Calculated properties

Zn2Mn(PO4)2 [P-1] | r2SCAN+U | principal EFG component Vzz at the Zn site: -1.89 ×10²¹ V/m² | EFG asymmetry parameter η at the Zn site: 0.83 | magnitude of the Zn quadrupole coupling constant: 5.58 MHz | highest-frequency Zn NQR line: 1.52 MHz | principal EFG component Vzz at the Mn site: 13.4 ×10²¹ V/m² | EFG asymmetry parameter η at the Mn site: 0.38